Calculated properties

compound	case	theory	remark	average ion-clamped dielectric constant ε∞
cation–anion codoped Pca2₁ ZrO₂ (Ga on 12.5% of cation sites, F on 6.25% of anion sites)	zero stress, one Zr₂₈Ga₄O₆₀F₄ special quasirandom structure (SQS)	HSE06 hybrid DFT	not checked against measurements	4.45
(Al, Ta) co-doped monoclinic HfO₂ (P21/c) with 12.5% Al and 12.5% Ta on the cation sites	zero stress, one Hf₂₄Al₄Ta₄O₆₄ special quasirandom structure (SQS)	r²SCAN+rVV10	not checked against measurements	4.58
polar orthorhombic (Pca21) HfO₂ with Sc on 6.25% of the cation sites and W on 3.12% of the cation sites	zero stress, one Hf₂₉Sc₂WO₆₄ special quasirandom structure (SQS)	DFT-LDA	not checked against measurements	5.26
P42/nmc tetragonal Hf₀.₅Zr₀.₅O₂, Mg on 3.12% of cation sites, compensating O vacancies on 1.56% of O sites	zero stress, one Zr₁₆Hf₁₅MgO₆₃ special quasirandom structure (SQS)	HSE06 hybrid DFT	not checked against measurements; the cell is held, and may deform if free	4.53
polar orthorhombic (Pca21) HfO₂ with In on 3.12% of the cation sites and Ta on 3.12% of the cation sites	zero stress, one Hf₃₀InTaO₆₄ special quasirandom structure (SQS)	DFT-LDA	not checked against measurements	5.19
t-ZrO₂ (space group P42/nmc) with uncompensated vacancies on 4.69% of the O sublattice	σ = 0, Zr₃₂O₆₁ supercell	HSE06 hybrid DFT	not checked against measurements	5.38
(La, Ta) co-doped monoclinic Hf₀.₅Zr₀.₅O₂ (P21/c) with 3.12% La and 3.12% Ta on the cation sites	zero stress, one Hf₁₅Zr₁₅LaTaO₆₄ special quasirandom structure (SQS)	DFT (PBEsol)	not checked against measurements	5.16
tetragonal (P42/nmc) HfO2 with N on 3.12% of the anion sites and compensating vacancies on 1.56% of the O sites	clamped to the polar phase's (111) plane at 0% biaxial strain, in its own lowest orientation, Hf32O61N2 cell	DFT-LDA	not checked against measurements; the tetragonal cell is distorted, and is tetragonal only on average	5.28
polar orthorhombic (Pca21) ZrO2 with Gd on 12.5% of the cation sites and Nb on 12.5% of the cation sites	stress-free, one quasi-random Zr24Gd4Nb4O64 cell	HSE06 hybrid DFT	not checked against measurements; the polar phase is strongly distorted	4.66
P21/c Hf₀.₅Zr₀.₅O₂ with 12.5% of the cations replaced by Ti	zero stress, one Hf₁₄Zr₁₄Ti₄O₆₄ special quasirandom structure (SQS)	r2SCAN meta-GGA	not checked against measurements	4.94
tetragonal (P42/nmc) ZrO2 with Gd on 6.25% of the cation sites and compensating vacancies on 1.56% of the O sites	clamped to the polar phase's (111) plane at 0% biaxial strain, in its own lowest orientation, one quasi-random Zr30Gd2O63 cell	DFT-LDA	not checked against measurements	5.51
P42/nmc tetragonal HfO₂, Eu on 12.5% of cation sites, compensating O vacancies on 3.12% of O sites	zero stress, one Hf₂₈Eu₄O₆₂ special quasirandom structure (SQS)	DFT (PBEsol)	not checked against measurements; the tetragonal cell is distorted, and is tetragonal only on average	5.05
orthorhombic Pca2_1 ZrO₂ with La and Ce on 12.5% and 6.25% of the cation sites and compensating V_O on 3.12% of the O sites	zero stress, one Zr₂₆La₄Ce₂O₆₂ special quasirandom structure (SQS)	DFT (PBEsol)	not checked against measurements; the polar phase is strongly distorted	5.56
Ba-doped monoclinic HfO₂ (P21/c) with Ba on 9.38% of cation sites and charge-compensating vacancies on 4.69% of O sites	zero stress, one Hf₂₉Ba₃O₆₁ special quasirandom structure (SQS)	DFT (PBEsol)	not checked against measurements	4.89
t-phase ZrO₂ (space group P42/nmc)	pinned to the (011) surface mesh of the polar phase at 0% biaxial strain, own lowest-energy film orientation	DFT (PBEsol)	not checked against measurements	5.55
P42/nmc tetragonal Hf₀.₅Zr₀.₅O₂, Sm on 18.8% of cation sites, compensating O vacancies on 4.69% of O sites	zero stress, one Hf₁₃Zr₁₃Sm₆O₆₁ special quasirandom structure (SQS)	DFT-LDA	not checked against measurements; the tetragonal cell is distorted, and is tetragonal only on average; nearer to cubic than to tetragonal	5.20